| formula | space group | system | theory | result |
|---|---|---|---|---|
| ZrVS4 | - | sheet | HSEsol | largest local magnetic moment (spin contribution) 1.100 Bohr magnetons |
| CsRbGa<sub>2</sub>S<sub>4</sub> | C2 | - | PBE+D4 | electron effective mass m* 0.32 m_0 |
| Zr4CP4 | I4/mmm | (100) surface, 4.6 Å film | GGA-PBEsol | conduction band minimum below the vacuum level 3.79 eV |
| BiSbSeTe<sub>2</sub> | P2<sub>1</sub>/m | two-dimensional (2D) nanosheet, number of layers: 1 | HSE | E<sub>vac</sub> − E<sub>VBM</sub> 5.42 eV |
| YIn<sub>3</sub>N<sub>4</sub> | Pm-3m | - | PW91 | N(E) within ~0.4 eV of E<sub>F</sub> 0.042 states/eV per atom |
| ordered In<sub>0.2</sub>Ga<sub>0.8</sub>Sb | Cm | neutral Sb vacancy (VSb) (site 2 of 5), 30-atom cell, chemical potentials of the pure elements | GGA-PBE | ΔE<sub>f</sub> 2.64 eV |
| SnPtS<sub>4</sub> | Imma | (110)-oriented surface, 7.6 Å thick layer | PBE0@PBE | calculated band gap E<sub>g</sub> 1.97 eV |
| CoAg | R-3m | (11-20)-oriented surface, 4.1 Å thick layer | GGA-PBE | N(E) within ~0.2 eV of E<sub>F</sub> 1.020 states/eV per atom; electron spin polarization in an energy window around E<sub>F</sub> -67.98 %; largest local magnetic moment (spin contribution) 1.932 Bohr magnetons |